{"formula": "cubic Mg3Sn", "sg": "Pm-3m", "xc": "r2SCAN", "density of states within about 0.2 eV of the Fermi level [states/eV per atom]": 0.372, "mean Fermi velocity [10⁵ m/s]": 9.827}
{"formula": "hexagonal RhCo", "sg": "P-6m2", "case": "+3% biaxial strain in the (0001) plane", "xc": "LDA", "density of states within about 0.2 eV of the Fermi level [states/eV per atom]": 1.156, "mean Fermi velocity [10⁵ m/s]": 3.380, "spin polarisation near the Fermi level [%]": -8.94, "largest spin moment on one atom [μB]": 1.892}
{"formula": "trigonal Na4PNBr2", "sg": "P3m1", "case": "on the lattice of Na4PNCl2", "xc": "PBE", "density of states within about 0.2 eV of the Fermi level [states/eV per atom]": 0.182}
{"formula": "trigonal TaTi2C2N", "sg": "P-3m1", "xc": "PBEsol", "density of states within about 0.2 eV of the Fermi level [states/eV per atom]": 0.351, "Drude plasma energy (mean over directions) [eV]": 6.307, "Drude plasma energy (in the basal plane) [eV]": 6.419, "Drude plasma energy (along c) [eV]": 6.076, "resistivity times mean free path, ρλ (mean over directions) [10⁻¹⁶ Ω m²]": 8.457, "resistivity times mean free path, ρλ (in the basal plane) [10⁻¹⁶ Ω m²]": 8.254}